Calculated properties

Formula & Symmetry & Case & Theory & Remark & Principal ⁶⁹Ga hyperfine value (smallest in size) [MHz] & Principal ⁶⁹Ga hyperfine value (middle in size) [MHz] & Principal ⁶⁹Ga hyperfine value (largest in size) [MHz] \\
\hline
wurtzite gallium(III) nitride & - & substitutional Mn impurity at the Ga site complexed with a substitutional Mg impurity at the Ga site (Mn$_{Ga}$–Mg$_{Ga}$), charge -1, spin 2, about Cs symmetry, nucleus: Ga with 4 N at 1.92 to 1.96 Å, 3.18 Å from the atom with the most spin, mean of 2 alike & HSE06 hybrid DFT & the isotropic part lacks core polarization & 23.7 & 24.2 & 28.7 \\
β-Ga2O3 & C2/m & Fe on Ga's site next to Li on Ga's site, charge -1, spin 2, on the Ga site with 4 O at a mean 1.84 Å and the Ga site with 6 O at a mean 2.00 Å, about C1 symmetry, nucleus: Ga with 6 O at 1.93 to 2.07 Å, 3.03 Å from the atom with the most spin & HSE06 hybrid DFT & the isotropic part lacks core polarization & 12.8 & 12.9 & 17.0 \\